amorphous SiO2 with 4.1 OH per nm², etch step (*O)3Si(OH) + HF(g) → (*O)3SiF + H2O(g) (HF replacing OH), at a site where one Si atom starts bonded to O at 1.60, O at 1.63, O at 1.64, O at 1.64 Å, 1.45 nm² cell
functional: transition-state theory on RPBE//r2SCAN+rVV10
remark: r2SCAN+rVV10 missed its lab check on barriers; one patch of a glass that a learned potential made; one site of one small amorphous model; the surface is metastable, as it has a lower form
log10 of the rate of crossing the barrier in s⁻¹ (from the gas at 1 Torr, per free site, 25 °C): -15.1
log10 of the rate of crossing the barrier in s⁻¹ (from the gas at 1 Torr, per free site, 250 °C): -7.6
log10 of the rate of crossing the barrier in s⁻¹ (from the gas at 1 Torr, per free site, 600 °C): -3.6
log10 of the rate constant of crossing the barrier in s⁻¹ (from the adsorbed state, 25 °C): -8.9
log10 of the rate constant of crossing the barrier in s⁻¹ (from the adsorbed state, 250 °C): 0.2

H-terminated Si(111) (one H per surface Si atom), etch step (*Si)3SiCl + H2O(g) → (*Si)2SiCl(OH) + *SiH (H2O breaking the Si-Si back bond), in-plane cell area of 1.15 nm²
functional: transition-state theory on r2SCAN+rVV10
remark: this method missed its lab check on barriers
log10 of the rate of crossing the barrier in s⁻¹ (from the gas at 1 Torr, per free site, 25 °C): -26.9
log10 of the rate of crossing the barrier in s⁻¹ (from the gas at 1 Torr, per free site, 250 °C): -14.4
log10 of the rate of crossing the barrier in s⁻¹ (from the gas at 1 Torr, per free site, 600 °C): -7.6
log10 of the rate constant of crossing the barrier in s⁻¹ (from the adsorbed state, 25 °C): -20.9

Cl-terminated Si(001)-(2×1), reaction PH3(g) + Cl* → PH2* + HCl(g) (exchange with a surface group; the two bonds swap partners) at a surface Ge atom next to Ge, surface supercell of 2.36 nm²
functional: transition-state theory on rev-vdW-DF2//r2SCAN+rVV10
remark: not checked against measurements
log10 of the rate of crossing the barrier in s⁻¹ (from the gas at 1 Torr, per free site, 400 °C): -1.9
log10 of the rate of crossing the barrier in s⁻¹ (from the gas at 1 Torr, per free site, 600 °C): -0.9
log10 of the rate of crossing the barrier in s⁻¹ (from the gas at 1 Torr, per free site, 800 °C): -0.2
log10 of the rate of crossing the barrier in s⁻¹ (from the gas at 1 Torr, per free site, 1000 °C): 0.3